initially clean Ag(111) after adsorption of 1.2 I atoms per nm², reaction I(g) → I(surface), 0.86 nm² supercell by rev-vdW-DF2//r²SCAN+rVV10 (remark: r2SCAN+rVV10 missed its lab check) -> mean reaction energy (from zero up to this coverage) -2.60 eV
surface-hydroxylated hexagonal La2O3(0001) with a rearranged, OH-bearing structure, after replacement of 5.0 × 10¹⁴ OH/cm² with F, reaction OH(surface) + HF(g) → F(surface) + H2O(g), 1.20 nm² supercell by HSE06//r²SCAN+rVV10 (remark: not checked against measurements) -> mean reaction energy (from zero up to this coverage) -0.88 eV, mean reaction energy (from 2.5 per nm² up to this coverage) -0.82 eV
MgO(111) (hydroxylated, initial bridging OH: 13.1 nm⁻², OH replaced by Cl: 6.6 nm⁻²), reaction OH(surface) + HCl(g) → Cl(surface) + H2O(g), 0.92 nm² supercell by rev-vdW-DF2//r²SCAN+rVV10 (remark: not checked against measurements) -> mean reaction energy (from zero up to this coverage) 0.19 eV, mean reaction energy (from 3.3 per nm² up to this coverage) 0.56 eV
initially clean Ru(10-10) after adsorption of 13.1 O atoms per nm², reaction H2O(g) → O(surface) + H2(g), 0.92 nm² supercell by rev-vdW-DF2//r²SCAN+rVV10 (remark: r2SCAN+rVV10 missed its lab check; r2SCAN+rVV10's magnetism here may be an artefact) -> mean reaction energy (from zero up to this coverage) 0.03 eV
initially bare Cu(110), after adsorbing 2.8 F per nm², reaction HF(g) → F(surface) + 1/2 H2(g), 0.72 nm² cell by rev-vdW-DF2//r²SCAN+rVV10 (remark: r2SCAN+rVV10 missed its lab check) -> mean reaction energy (from zero up to this coverage) -0.43 eV
β-Si3N4 (0001) facet capped with 6.0 F and 6.0 NH per nm² and further modified by swapping out single N atoms for 3 F each at a density of 2.7 swaps per nm², reaction N(surface) + 3/2 F2(g) → 3 F(surface) + 1/2 N2(g), 1.50 nm² supercell by r²SCAN+rVV10 (remark: not checked against measurements; a rebuilt layer, which a real surface needn't reach; this coverage is unstable against its neighbours, or a lower structure was missed) -> mean reaction energy (from zero up to this coverage) -9.83 eV
Si(111) terminated with 1 ML Cl (one per top Si atom) and carrying an extra 3.5 Cl/nm², reaction Cl(g) → Cl(surface), 1.15 nm² supercell by HSE06//r²SCAN+rVV10 (remark: r2SCAN+rVV10 missed its lab check on metals; a rebuilt layer, which a real surface needn't reach) -> mean reaction energy (from zero up to this coverage) -1.87 eV
initially bare rutile-phase TiO2(110) with O replaced by F (2 F per O) at an areal density of 1.7 O nm⁻², reaction O(surface) + F2(g) → 2 F(surface) + 1/2 O2(g), 1.15 nm² supercell by r²SCAN+rVV10 (remark: not checked against measurements; a rebuilt layer, which a real surface needn't reach; sensitive to the slab's thickness) -> mean reaction energy (from zero up to this coverage) -5.13 eV